{"compound": "K2Ge(OH)6", "space_group": "R-3", "method": "HSE06", "theoretical min. direct gap [eV]": 6.27}